r²SCAN gives selenium substituting for arsenic in AlAs a Q_Bader(Se), q = +1 of -1.58 e.

r²SCAN predicts that selenium substituting for oxygen in cubic Y2O3 has a Q_Bader(Se), q = +6 of 1.92 e, a Q_Bader(Se), q = +4 of 0.79 e, a Q_Bader(Se), q = +2 of -0.33 e and a Q_Bader(Se), q = 0 of -1.29 e.